{"formula": "dissociation of adsorbed AlH3Br into AlH2Br* and H* on Al-terminated Al3Ta(110)", "xc": "optB88-vdW//rev-vdW-DF2", "remark": "the same calculation in rev-vdW-DF2 missed its lab check", "ETS − EIS, with the adsorbed reactant as initial state [eV]": 0.22}
{"formula": "hydrogenated amorphous silicon carbide (a-SiC:H, 42 at.% H, Si40C44H60 cell)", "case": "reaction Si-CH3 + H2O → Si-OH + CH4 of one molecule with one Si-CH3 bond, at one 1.88 Å bond picked for a low transition state, with the attacked Si bonded to 2 C and 2 Si, and the leaving C to 3 H and 1 Si at angles of 108°, 109° and 114° to the bond, at the transition state", "xc": "r2SCAN+rVV10", "remark": "the glass is a bond-switching model", "QTAIM charge of the attacked Si center [e]": 1.56, "QTAIM charge of the leaving C atom [e]": -0.56, "Bader charge q of the O from the incoming molecule [e]": -1.36, "Bader charge of the transferred hydrogen [e]": 0.50}